wurtzite CdS, +0.5% uniaxial strain along [1-100]
functional: DFT-r2SCAN
calculated Eg^dir: 1.608 eV
measured: unstrained CdS (hexagonal, P63mc): band gap 2.42 eV

SnZrCl6 (R-3)
functional: GW (G0W0@r²SCAN)
calculated Eg^dir: 4.077 eV

ordered Sr0.25Ca0.75S (P4/mmm)
functional: DFT-HSE06
calculated Eg^dir: 3.419 eV
hole effective mass mh* harmonically averaged over directions: 0.505 m0
isotropic shear modulus μ (Hill approximation): 39.42 GPa
aggregate Young's modulus Y (VRH): 96.22 GPa
elastic tensor component C11: 107.1 GPa
elastic tensor component C12: 41.67 GPa

Cu2HfSTe2 (C2/m)
functional: HISS+SOC
calculated Eg^dir: 1.373 eV

BaBTe3 (P1)
functional: DFT-HSE06
calculated Eg^dir: 1.380 eV

NaCdP (F-43m), on the lattice of NaCdAs
functional: HSEsol
calculated Eg^dir: 0.548 eV

AgCuMgSiSe4 (I-4)
functional: SCAN0
calculated Eg^dir: 2.815 eV

PtS (P4_2/m), +0.75% biaxial strain in the (001) plane
functional: DFT-HSE06
calculated Eg^dir: 1.296 eV
strain energy per atom: 1.557 meV per atom
⟨σ∥⟩ (tension positive): 1.944 GPa
measured: unstrained PtS (P42/mmc): band gap 0.64 eV (thermal gap)

AlB7N8 (P3m1), +1% biaxial strain in the (0001) plane
functional: RS-DDH
calculated Eg^dir: 6.724 eV

GaAlB2As4 (Cm)
functional: TPSSh
calculated Eg^dir: 1.407 eV

Mg6SSe5 (C2/m)
functional: DFT (LDA)
calculated Eg^dir: 1.919 eV

BeCdSe2 (Cm), -1.5% biaxial strain in the (010) plane
functional: mBEEF
calculated Eg^dir: 2.401 eV